Simulation summary

formula & space group & method & result \\
\hline
La2HAsO & I-4m2 & r²SCAN shifted to the HSE06 gap & theoretical absorption edge offset above E$_g$ 0.27 eV; direct optical absorption onset E$_{onset}$ at 10 μm⁻¹ 1.95 eV; α$_{dir}$(589 nm) 15 per μm; photovoltaic efficiency limit of a 0.5 μm film from direct optical transitions 10.6 % \\
Na4Sc3InS8 & R-3m & r²SCAN shifted to the HSE06 gap & theoretical absorption edge offset above E$_g$ 0.13 eV; direct optical absorption onset E$_{onset}$ at 10 μm⁻¹ 3.41 eV; α$_{dir}$(589 nm) 0.00 per μm; photovoltaic efficiency limit of a 0.5 μm film from direct optical transitions 12.6 % \\
Sr$_2$Pd$_3$InGe$_4$ & P-4m2 & r²SCAN & volume per atom 20.7 Å³ per atom \\
Pt$_3$IrO$_8$ & P6$_3$mc & r²SCAN & E(VB) − E(VB−1) in the spin channel of the valence-band maximum 0.07 eV \\
Sr$_2$Cu$_2$Zn$_3$ & C2/m & r²SCAN & volume-specific absorption cross-section σ$_{abs}$/V of a small sphere in H₂O (400–700 nm) 26 μm²/μm³; volume-specific absorption cross-section σ$_{abs}$/V of a small sphere in H₂O (700–1350 nm) 5.3 μm²/μm³ \\
SrIn3 & Cmcm & r²SCAN & Im ε$_{inter}$ at ħω = 0.5 eV 55; Im ε$_{inter}$ at ħω = 0.75 eV 53; Im ε$_{inter}$ at ħω = 1 eV 46; Im ε$_{inter}$ at ħω = 1.25 eV 33; Im ε$_{inter}$ at ħω = 1.5 eV 27; Im ε$_{inter}$ at ħω = 2 eV 31 \\
Cr$_3$PdB$_3$ & Cmcm & r²SCAN & average Cr Bader charge 0.94 e; average Pd Bader charge -0.73 e; average B Bader charge -0.69 e \\
Rh$_4$IrGa$_5$ & P4/mmm & r²SCAN & wavelength of the reflectance dip 660 nm; minimum reflectance of the dip 44 % \\
La$_3$MgAl$_2$O$_9$ & P-3m1 & r²SCAN & nearest-neighbour Al–O distance 1.86 Å; nearest-neighbour Mg–O distance 1.99 Å; nearest-neighbour La–O distance 2.70 Å \\
Ba$_6$Cu$_3$N$_5$ & P4$_2$mc & r²SCAN & electron effective mass m$_n$* (density of states) 0.77 m0; effective density of states for electrons at T = 300 K 1.7e+19 cm^-3; energy of the next conduction band above the lowest one 0.05 eV; hole effective mass m$_p$* 2.4 m0; density of states effective mass of holes 2.2 m0; VB effective density of states at 300 K 8.1e+19 cm^-3 \\
Pt$_4$Ag & I4/mmm & r²SCAN & absorptive part ε$_2$ of the interband dielectric function averaged from 800 to 2500 nm 63 \\
Y$_4$InGaO & Cmcm & r²SCAN & ΔH$_f$ -1.30 eV/atom \\
NaAgCoBr$_4$ & I-4 & r²SCAN+U+rVV10 & μ_0M_s 0.17 T \\
Ac$_2$NBr$_3$ & Ibam & r²SCAN+rVV10 & conduction-band effective mass 0.75 m0 \\
pyrite-type OsO$_2$ & - & r²SCAN & average Os Bader charge 1.99 e; average O Bader charge -0.99 e \\
GeOSe & Cc & r²SCAN & b-axis electron effective mass 0.42 m0; effective mass of electrons at an angle of 11° to the crystallographic c axis 0.44 m0; m$_n$* at 11° to the bc-plane normal 0.55 m0 \\
MgNi$_2$Ga$_3$ & Cmcm & r²SCAN & Im ε$_{inter}$ at ħω = 0.5 eV 99; Im ε$_{inter}$ at ħω = 0.75 eV 43; Im ε$_{inter}$ at ħω = 1 eV 20; Im ε$_{inter}$ at ħω = 1.25 eV 18; Im ε$_{inter}$ at ħω = 1.5 eV 17; Im ε$_{inter}$ at ħω = 2 eV 13 \\
MgBe$_2$TeO$_6$ & C2/c & r²SCAN shifted to the HSE06 gap & direct optical absorption onset E$_{onset}$ at 1 μm⁻¹ 5.04 eV; theoretical absorption edge offset above E$_g$ 0.70 eV; direct optical absorption onset E$_{onset}$ at 10 μm⁻¹ 5.80 eV; α$_{dir}$(589 nm) 0.00 per μm; photovoltaic efficiency limit of a 0.5 μm film from direct optical transitions 0.0 % \\
RhI2Cl & C2/m & r²SCAN+rVV10 & conduction-band effective mass 1.20 m0 \\
Ba$_2$Te$_2$S$_5$ & P-1 & r²SCAN + SOC & energy separation of the spin-split valence bands 0.00 meV; valence-band spin-splitting coefficient α 0.00 eV Å; magnitude of the conduction-band spin splitting 0.00 meV; SOC-induced spin-splitting parameter α (conduction band) 0.00 eV Å \\
Cr$_3$Mn$_3$Ni$_{16}$Si$_7$ & R3m & r²SCAN & magnetic moment per atom 0.32 μB/atom \\
ZrCo$_4$Rh & F-43m & r²SCAN & reflectance at 450 nm 60 %; reflectance at 550 nm 56 %; reflectance at 633 nm 58 %; reflectance at 650 nm 61 % \\
RbLiThS$_3$ & Cmcm & r²SCAN+rVV10 & nearest-neighbour Li–S distance 2.40 Å; nearest-neighbour Th–S distance 2.79 Å; nearest-neighbour Rb–S distance 3.36 Å \\
SrZnOTe & P2$_1$2$_1$2$_1$ & r²SCAN shifted to the HSE06 gap & refractive index n along [100] at λ = 589 nm 2.41; real part of the refractive index for E ∥ b at 589 nm 2.60; c-axis refractive index at 589 nm 2.43 \\
Nb$_{11}$Co$_4$Ir$_9$ & Cmmm & r²SCAN & N(E$_F$) with SOC 0.47 per eV per atom; spin-orbit-corrected cohesive energy E$_{coh}$ 6.53 eV/atom \\
LaMoN$_3$ & C2/c & r²SCAN & ΔH$_f$ -1.10 eV/atom \\
CaPbIn$_2$O$_6$ & R3 & r²SCAN & conduction-band effective mass 0.26 m0 \\
Sc$_5$Rh$_6$Au & Immm & r²SCAN & elastic stiffness C11 234 GPa; elastic stiffness C12 136 GPa; elastic stiffness C13 104 GPa; elastic stiffness C22 208 GPa; elastic stiffness C23 135 GPa; elastic stiffness C33 228 GPa \\
Cs$_2$PtHg & P-3m1 & r²SCAN & CIE L* 58; a* value 4; CIELAB b* (+ yellow, − blue) -2; colour coordinate C* (CIELAB) 5 \\
KCuBr$_2$F & P2$_1$/m & r²SCAN+U+rVV10 & ΔH$_f$ -1.47 eV/atom \\
Mn$_3$Cr$_3$Te$_2$O$_{16}$ & P1 & r²SCAN+U & μ_0M_s 0.82 T \\
KAu$_4$In$_6$ & P-6m2 & r²SCAN & unscreened plasma energy of the conduction electrons 5.13 eV; minimum Drude plasma frequency over polarization directions 4.55 eV; energy of the lowest-lying plasmon 10.28 eV; localized surface plasmon resonance quality factor −ε$_1$/ε$_2$ at 633 nm 1.0; solar energy absorption of an opaque layer 23 %; fraction of daylight transmitted by a 10-nm-thick film 23 % \\